Simulation summary

With r2SCAN+rVV10, we obtain for PrLuSe3 (Cmcm) a minimum lutetium–selenium bond distance d_min of 2.71 Å and a minimum praseodymium–selenium bond distance d_min of 2.93 Å. With r2SCAN+U, we obtain for Zn4Ni5Te3O18 (C2/c) an energy above the convex hull of 6 meV per atom, a ρ_calc of 6.20 g/cm^3 and an E_form (SOC) of -1.382 eV/atom.